ωB97M-V//ωB97X-D3(BJ) gives SiCl(CH3)3 + SiHCl → CH3SiHClSiCl(CH3)CH3 (insertion, gas phase) (remark: this method missed its lab check on activation energies) a ΔH‡ (298 K, singlet path, vs. separated reactants) of 68.0 kJ/mol.

r²SCAN on r²SCAN+rVV10 geometries gives a surface Hf atom (bonded to 5 O and N, and to As of the adsorbate; 1.3 Å below the adsorbate-free surface's top heavy atom) beside intact adsorbed AsH3 on aminated m-HfO2(001) with 3.8 bridging NH2/nm² and 3.8 bridging OH/nm² (at a coverage of 0.95/nm²) (remark: the surface is metastable, as it has a lower form) a Bader atomic charge q(Hf) in the electronic ground state of 2.57 e and a Bader charge on core-ionised Hf, counting the hole's positive charge of 2.69 e.